Calculated properties

crystal & symmetry & theory & result \\
\hline
VW$_{2}$Mo & F-43m & PBEsol with spin–orbit coupling & plasma frequency 6.9 eV; rms Fermi velocity 0.78 ×10⁶ m/s; ħω_ln 23 meV; coupling-weighted RMS phonon energy 26 meV; product λ⟨ω²⟩ of electron-phonon coupling strength and mean-square phonon energy 140 meV²; energy below which phonons contribute 50% of the EPC constant λ 24 meV \\
SrHg$_{2}$In$_{2}$ & I4/mmm & PBEsol with spin–orbit coupling & plasma frequency 5.3 eV; rms Fermi velocity 0.87 ×10⁶ m/s; D(E$_{F}$) including both spins 0.37 per eV per atom; total e–ph coupling constant 0.49; transport EPC parameter 0.47; median phonon energy weighted by α_tr²F(ω)/ω 5.7 meV \\
V$_{2}$AlC (vanadium aluminum carbide) & R3m & r2SCAN & plasma frequency 4.2 eV; rms Fermi velocity 0.34 ×10⁶ m/s; D(E$_{F}$) including both spins 0.68 per eV per atom; total e–ph coupling constant 0.39; transport EPC parameter 0.41; median phonon energy weighted by α_tr²F(ω)/ω 33 meV \\
Mg$_{4}$IrCu & I422 & r2SCAN & plasma frequency 2.6 eV; rms Fermi velocity 0.52 ×10⁶ m/s; ħω_ln 15 meV; coupling-weighted RMS phonon energy 21 meV; product λ⟨ω²⟩ of electron-phonon coupling strength and mean-square phonon energy 53 meV²; energy below which phonons contribute 50% of the EPC constant λ 17 meV \\
CoPt3 & Pm-3m & PBEsol & majority-spin plasma energy 5.0 eV; majority-spin electronic density of states N_↑(E$_{F}$) 0.44 per eV per atom; majority-spin electron–phonon coupling constant λ 0.29; spin-resolved λ$_{tr}$ for the majority channel 0.28; ħω_p (minority spin) 4.7 eV; minority-spin electronic density of states N_↓(E$_{F}$) 0.91 per eV per atom \\
V$_{5}$SiB$_{2}$ T2 phase & - & r2SCAN & plasma frequency 3.1 eV; rms Fermi velocity 0.31 ×10⁶ m/s; ħω_ln 36 meV; coupling-weighted RMS phonon energy 41 meV; product λ⟨ω²⟩ of electron-phonon coupling strength and mean-square phonon energy 360 meV²; energy below which phonons contribute 50% of the EPC constant λ 35 meV \\
YNi2GaSi & P4/nmm & r2SCAN & plasma frequency along the a axis 5.3 eV; ω$_{p}$ (E ∥ c) 3.8 eV \\
VWMo & I4mm & r2SCAN & plasma frequency 6.9 eV; rms Fermi velocity 0.84 ×10⁶ m/s; ħω_ln 23 meV; coupling-weighted RMS phonon energy 26 meV; product λ⟨ω²⟩ of electron-phonon coupling strength and mean-square phonon energy 130 meV²; energy below which phonons contribute 50% of the EPC constant λ 26 meV \\
Sc2InS & R-3m & r2SCAN & plasma frequency 3.8 eV; rms Fermi velocity 0.48 ×10⁶ m/s; ħω_ln 14 meV; coupling-weighted RMS phonon energy 21 meV; product λ⟨ω²⟩ of electron-phonon coupling strength and mean-square phonon energy 150 meV²; energy below which phonons contribute 50% of the EPC constant λ 18 meV \\
Zr5Ga3O & P63/mcm & r2SCAN & plasma frequency along the a axis 2.1 eV; ω$_{p}$ (E ∥ c) 2.9 eV \\
ScIr$_{3}$B & Pm-3m & PBEsol with spin–orbit coupling & plasma frequency 4.0 eV; rms Fermi velocity 0.44 ×10⁶ m/s; D(E$_{F}$) including both spins 0.44 per eV per atom; total e–ph coupling constant 0.37; transport EPC parameter 0.39; median phonon energy weighted by α_tr²F(ω)/ω 12 meV \\
CaYPt$_{2}$ & P4/mmm & r2SCAN & plasma frequency 6.1 eV; rms Fermi velocity 0.87 ×10⁶ m/s; ħω_ln 9.3 meV; coupling-weighted RMS phonon energy 13 meV; product λ⟨ω²⟩ of electron-phonon coupling strength and mean-square phonon energy 35 meV²; energy below which phonons contribute 50% of the EPC constant λ 8.0 meV \\
C1b MnNiSb & - & PBEsol & majority-spin plasma energy 5.2 eV; majority-spin electronic density of states N_↑(E$_{F}$) 0.24 per eV per atom; majority-spin electron–phonon coupling constant λ 0.21; spin-resolved λ$_{tr}$ for the majority channel 0.22 \\
Co$_{2}$TiGe & Fm-3m & PBEsol & majority-spin plasma energy 2.7 eV; majority-spin electronic density of states N_↑(E$_{F}$) 0.24 per eV per atom; majority-spin electron–phonon coupling constant λ 0.26; spin-resolved λ$_{tr}$ for the majority channel 0.28 \\
TiP$_{2}$ (titanium diphosphide) & Pnma & r2SCAN & plasma frequency along the a axis 2.4 eV; ħω_p,b 2.5 eV; ω$_{p}$ (E ∥ c) 1.7 eV \\
Y2Sc2O & P4/mmm & r2SCAN & plasma frequency along the a axis 3.2 eV; ω$_{p}$ (E ∥ c) 3.7 eV \\
La$_{2}$IrPt$_{3}$Al$_{4}$ & P-4m2 & PBEsol with spin–orbit coupling & plasma frequency 3.5 eV; rms Fermi velocity 0.38 ×10⁶ m/s; ħω_ln 11 meV; coupling-weighted RMS phonon energy 17 meV; product λ⟨ω²⟩ of electron-phonon coupling strength and mean-square phonon energy 150 meV²; energy below which phonons contribute 50% of the EPC constant λ 10 meV \\
YIr$_{3}$B$_{2}$ & P6/mmm & PBEsol with spin–orbit coupling & plasma frequency 4.1 eV; rms Fermi velocity 0.51 ×10⁶ m/s; ħω_ln 10 meV; coupling-weighted RMS phonon energy 22 meV; product λ⟨ω²⟩ of electron-phonon coupling strength and mean-square phonon energy 390 meV²; energy below which phonons contribute 50% of the EPC constant λ 7.8 meV \\
tetragonal dysprosium nickel borocarbide & I4/mmm & r2SCAN & plasma frequency 4.8 eV; rms Fermi velocity 0.40 ×10⁶ m/s; ħω_ln 24 meV; coupling-weighted RMS phonon energy 39 meV; product λ⟨ω²⟩ of electron-phonon coupling strength and mean-square phonon energy 1100 meV²; energy below which phonons contribute 50% of the EPC constant λ 22 meV \\
Sc$_{3}$P$_{2}$ & Pnma & r2SCAN & plasma frequency 2.0 eV; rms Fermi velocity 0.24 ×10⁶ m/s; D(E$_{F}$) including both spins 0.50 per eV per atom; total e–ph coupling constant 0.22; transport EPC parameter 0.23; median phonon energy weighted by α_tr²F(ω)/ω 24 meV \\
Co2Si-type dinickel germanide & - & r2SCAN & plasma frequency along the a axis 4.2 eV; ħω_p,b 4.3 eV; ω$_{p}$ (E ∥ c) 4.0 eV \\
C15 SrPt$_{2}$ & - & r2SCAN & plasma frequency 4.5 eV; rms Fermi velocity 0.46 ×10⁶ m/s; D(E$_{F}$) including both spins 0.72 per eV per atom; total e–ph coupling constant 0.54; transport EPC parameter 0.50; median phonon energy weighted by α_tr²F(ω)/ω 10 meV \\
ZrB (zirconium monoboride) & R-3m & r2SCAN & plasma frequency along the a axis 4.4 eV; ω$_{p}$ (E ∥ c) 2.0 eV \\
Rh$_{2}$ZnIn & P4/mmm & r2SCAN & plasma frequency 5.4 eV; rms Fermi velocity 0.73 ×10⁶ m/s; ħω_ln 15 meV; coupling-weighted RMS phonon energy 17 meV; product λ⟨ω²⟩ of electron-phonon coupling strength and mean-square phonon energy 28 meV²; energy below which phonons contribute 50% of the EPC constant λ 16 meV \\
Zr$_{6}$C$_{3}$O$_{2}$ & C2/m & r2SCAN & plasma frequency 3.5 eV; rms Fermi velocity 0.49 ×10⁶ m/s; D(E$_{F}$) including both spins 0.27 per eV per atom; total e–ph coupling constant 0.36; transport EPC parameter 0.37; median phonon energy weighted by α_tr²F(ω)/ω 28 meV \\
TiGe & Pnma & r2SCAN & plasma frequency 2.0 eV; rms Fermi velocity 0.36 ×10⁶ m/s; ħω_ln 22 meV; coupling-weighted RMS phonon energy 26 meV; product λ⟨ω²⟩ of electron-phonon coupling strength and mean-square phonon energy 73 meV²; energy below which phonons contribute 50% of the EPC constant λ 24 meV \\
AuCu3-type YPt$_{3}$ & - & r2SCAN & plasma frequency 5.0 eV; rms Fermi velocity 0.48 ×10⁶ m/s; ħω_ln 11 meV; coupling-weighted RMS phonon energy 13 meV; product λ⟨ω²⟩ of electron-phonon coupling strength and mean-square phonon energy 46 meV²; energy below which phonons contribute 50% of the EPC constant λ 12 meV \\
Y$_{4}$ZrN$_{5}$ & I4/m & r2SCAN & plasma frequency along the a axis 3.9 eV; ω$_{p}$ (E ∥ c) 4.2 eV \\
Y$_{4}$AsPSe$_{2}$ & P2/m & r2SCAN & plasma frequency 4.5 eV; rms Fermi velocity 0.73 ×10⁶ m/s; ħω_ln 18 meV; coupling-weighted RMS phonon energy 20 meV; product λ⟨ω²⟩ of electron-phonon coupling strength and mean-square phonon energy 120 meV²; energy below which phonons contribute 50% of the EPC constant λ 18 meV \\
Ti$_{8}$CuAg$_{3}$ & P4/mmm & r2SCAN & plasma frequency 3.0 eV; rms Fermi velocity 0.33 ×10⁶ m/s; ħω_ln 16 meV; coupling-weighted RMS phonon energy 21 meV; product λ⟨ω²⟩ of electron-phonon coupling strength and mean-square phonon energy 150 meV²; energy below which phonons contribute 50% of the EPC constant λ 17 meV \\
TaW3 & Fm-3m & r2SCAN & plasma frequency 7.1 eV; rms Fermi velocity 0.90 ×10⁶ m/s; D(E$_{F}$) including both spins 0.39 per eV per atom; total e–ph coupling constant 0.20; transport EPC parameter 0.21; median phonon energy weighted by α_tr²F(ω)/ω 20 meV \\
BaNb4O6 & P4/mmm & r2SCAN & plasma frequency 3.3 eV; rms Fermi velocity 0.52 ×10⁶ m/s; D(E$_{F}$) including both spins 0.20 per eV per atom; total e–ph coupling constant 0.26; transport EPC parameter 0.30; median phonon energy weighted by α_tr²F(ω)/ω 29 meV \\